Formula & Symmetry & System & Theory & Remark & Result \\
\hline
4H-SiC & P63mc & interstitial C next to interstitial O, 4H polytype, charge +1, spin 1/2, about Cs symmetry, nucleus: C with 1 C at 1.44 Å and 3 Si at 1.85 to 1.92 Å, 1.44 Å from the atom with the most spin & DD-PBE0 on HSE06 geometries & - & A$_{iso}$(¹³C) -11.2 MHz; b(¹³C) (where A∥ = a + 2b) 7.19 MHz; spin density integrated over the atom's Voronoi cell 0.071 electrons \\
diamond (carbon) & - & (B$_{\mathrm{C}}$ + V$_{\mathrm{C}}$) complex, charge 0, spin 1/2, about Cs symmetry, nucleus: C with 3 C at 1.50 to 1.51 Å, 2.67 Å from the atom with the most spin & r2SCAN on HSE06 geometries & may be spin-contaminated; in a test radical the isotropic part was over 25% off the all-electron value & A$_{iso}$(¹³C) -58.1 MHz; b(¹³C) (where A∥ = a + 2b) -21.3 MHz \\